First-principles data

Compound & Space group & System & Functional & Remark & Result \\
\hline
3C-SiC & F-43m & N on C's site next to a vacancy of C, 3C polytype, charge 0, spin 1/2, about Cs symmetry, nucleus: Si with 2 C at 2.01 to 2.02 Å and 3 Si at 2.37 to 2.64 Å, 2.63 Å from the atom with the most spin & r2SCAN on HSE06 geometries & - & net unpaired spin inside the atomic Voronoi polyhedron 0.104 electrons \\
α-quartz SiO2 & P3221 & C on Si's site next to interstitial H, charge 0, spin 1/2, about C1 symmetry, nucleus: Si with 4 O at 1.61 to 1.65 Å, 2.66 Å from the atom with the most spin & hybrid DFT (HSE06) & this charge is never the stable one & net unpaired spin inside the atomic Voronoi polyhedron 0.004 electrons; s-projected spin magnetization within the atom's PAW sphere 0.001 electrons; PAW-sphere p spin population of the atom 0.002 electrons; d-orbital spin population in the atom's PAW sphere 0.001 electrons \\
diamond cubic silicon & Fd-3m & (Sn_{Si}–Zn_{Si}) defect complex, charge -1, spin 1/2, about C3v symmetry, nucleus: Si with 3 Si at 2.34 to 2.35 Å and 1 Sn at 2.53 Å, 2.53 Å from the atom with the most spin, mean of 3 alike & r2SCAN on HSE06 geometries & - & net unpaired spin inside the atomic Voronoi polyhedron 0.033 electrons \\
monoclinic hafnium oxide & P21/c & Cu_{Hf} defect, charge 0, spin 1/2, about C1 symmetry, nucleus: Cu with 4 O at 1.81 to 1.89 Å, part of the defect, 3.06 Å from the atom with the most spin & PBEsol on HSE06 geometries & a lower, rearranged state exists & net unpaired spin inside the atomic Voronoi polyhedron 0.004 electrons \\
beta-silicon nitride & P63/m & (Ge_{Si}–O_{N}) defect complex, charge 0, spin 1/2, on the N site with 3 Si at a mean 1.73 Å, about Cs symmetry, nucleus: Si with 4 N at 1.71 to 1.74 Å, 2.9 Å from the atom with the most spin, mean of 2 alike & PBEsol on HSE06 geometries & this charge is never the stable one & net unpaired spin inside the atomic Voronoi polyhedron 0.002 electrons \\
alpha-Al2O3 & R-3c & C on O's site next to interstitial H, charge 0, spin 1/2, about C1 symmetry, nucleus: C with 1 H at 1.09 Å and 4 Al at 1.96 to 2.08 Å, part of the defect and with the most spin & r2SCAN on HSE06 geometries & - & net unpaired spin inside the atomic Voronoi polyhedron 0.656 electrons \\
monoclinic InGaZnO4 (IGZO) & P2/m & (Sn_{In}–Zn_{Ga}) defect complex, Ga and Zn ordered in rows, charge +1, spin 1/2, on the In site with 6 O at a mean 2.19 Å, about Cs symmetry, nucleus: Sn with 6 O at 2.07 to 2.11 Å, part of the defect, 5.81 Å from the atom with the most spin & PBEsol on HSE06 geometries & not a gapped ground state in this method & net unpaired spin inside the atomic Voronoi polyhedron 0.000 electrons \\